compound & space group & system & theory & remark & result & experimental value \\
\hline
(11-20) trigonal HfSiC2 surface & P3m1 & 6.6 Å film & PBEsol & - & surface energy 1.75 J/m2 & - \\
(111) fcc Co surface & - & 10.0 Å film & RPBE & doubtful & calculated band gap 0.00 eV & bulk Co (A1, Fm-3m): band gap 0 eV (metallic, no gap) \\
pyrophanite (MnTiO3) & R-3 & V substituting for Ti, 1 in 8 & PBE & - & lattice constant a 5.130 Å; lattice constant c 14.31 Å; mean distance from the doped site to its 6 nearest neighbours 1.983 Å; change in volume per atom -0.591 % & - \\
tetragonal ordered Sn0.5Si0.5O2 & P-421m & - & RPBE & doubtful: it includes the strain energy of another functional's geometry & formation energy -1.67 eV/atom & - \\